Computed values

Task: estimate the r²SCAN result for Al2TaNbO8 (Pnc2) (+1.5% biaxial strain in the (100) plane).
Answer: volume per atom 10 Å3/atom

Q: What does PBE give for orthorhombic ordered GaP0.75As0.25 (No. 38) (1.5 GPa)?
A: The volume per atom is 21 Å3/atom.

Task: estimate the PBEsol result for cubic ordered CaHf0.5Zr0.5O3 (No. 225).
Answer: volume per atom 14 Å3/atom

Task: estimate the PBEsol result for orthorhombic HfTa2MoC4 (No. 25).
Answer: volume per atom 11 Å3/atom

Task: estimate the PBEsol result for tetragonal CaCoO2 (No. 123) (-2% axial strain in the [100] direction).
Answer: volume per atom 11 Å3/atom

Q: What does PBE give for monoclinic ordered W0.375Mo0.625N (No. 12) (remark: doubtful: the cells may differ in a second way, such as a distortion that only some of them made, so their differences needn't come from the stated change)?
A: The volume per atom is 10 Å3/atom.

Q: What does GFN1-xTB (tight binding) give for orthorhombic ordered Ge0.875Si0.125 (No. 35) (-1% biaxial strain parallel to (001))?
A: The volume per atom is 24 Å3/atom.

Task: estimate the PBEsol result for tetragonal Pb2Rh2O5 (No. 123).
Answer: volume per atom 13 Å3/atom

Q: What does PBE give for monoclinic ordered TiSi0.75Ge0.25 (No. 10)?
A: The volume per atom is 15 Å3/atom.

Q: What does MACE-MPA-0 (machine-learned potential) give for Mg4SSeTe2 (P-42m) (-1% biaxial strain in the (001) plane)?
A: The volume per atom is 29 Å3/atom.

Task: estimate the PBE result for rhombohedral Pb3HgSe4 (No. 166).
Answer: volume per atom 29 Å3/atom

Q: What does PBEsol give for hexagonal Nb4CoS8 (No. 194)?
A: The volume per atom is 16 Å3/atom.